DFT results

[rVV10] SnSe (stannous selenide) [Fmm2, No. 42], at 1 GPa: lowest q = 0 optical phonon frequency ν_opt (minus sign if imaginary) = 25.21 cm^-1